First-principles data

La2MnPt3As4 (space group No. 115), neutral vacancy on the La sublattice (VLa), 30-atom cell, chemical potentials of the pure elements by HSE06 hybrid DFT (remark: not the ground state; doubtful: it includes the strain energy of another functional's geometry) => energy of formation 3.80 eV
Ba4NiO6 (space group No. 167), neutral vacancy on the O sublattice (VO), 44-atom cell, chemical potentials of the pure elements by r2SCAN+rVV10 => energy of formation 1.90 eV
Cd5SSeTe3 (space group Cm), neutral Cd vacancy (next to 1 Se and 3 Te), 30-atom cell, from the pure elements by r2SCAN meta-GGA => energy of formation 2.79 eV
MgTiTa2O8 (space group C2), neutral Ti-on-Ta antisite (8-fold site), 24-atom cell, from the pure elements by DFT (PBEsol) => energy of formation 2.43 eV